crystal & system & method & remark & result \\
\hline
hydroxylated bixbyite In$_2$O$_3$(111) (3.4 bridging OH per nm²) with adsorbed NH$_2$ & molecular adsorption, coverage 0.56 nm⁻² & r2SCAN+rVV10 & a self-trapped state could be lower; the gap nearly closes, so it's sensitive to the cell and method; a bond of the surface opens & shortest N-In bond length between adsorbate and surface 2.27 angstrom; shortest N-O bond length between adsorbate and surface 1.43 angstrom; maximum adsorption-induced N–H bond length change -0.007 angstrom \\
disordered RuO2 layer on Ru(0001), with 3.8 OH per nm² (a model of ruthenium's native oxide) & reaction O-H* + MoF6 → O-MoF5* + HF, 1.57 nm² cell, gas at 10 Pa & transition-state theory on r2SCAN+rVV10 & this method missed its lab check on sticking probabilities; a higher saddle may lie on the way; a structure isn't fully relaxed; one patch of a glass that a learned potential made; the reference surface relaxed to a lower form & log10(r$_{net}$ / s⁻¹) per site at 150 °C, competing reactions neglected 4.2; log10(r$_{net}$ / s⁻¹) per site at 250 °C, competing reactions neglected 4.2; log10(r$_{net}$ / s⁻¹) per site at 350 °C, competing reactions neglected 4.2; log10(r$_{net}$ / s⁻¹) per site at 450 °C, competing reactions neglected 4.1 \\